We ran r2SCAN+rVV10 on the reaction GeH3* → GeH2* + H* (decomposition of an adsorbed fragment; the group's H moves to a surface Si atom that is two bonds from its site) at the two atoms of one dimer (Si-GeH3 and Si-H) on otherwise clean Si(001)-(2×1) with one subsurface Ge atom directly below the reaction site (2.36 nm² cell) and found that its length of the new H-Si bond in the product is 1.49 Å.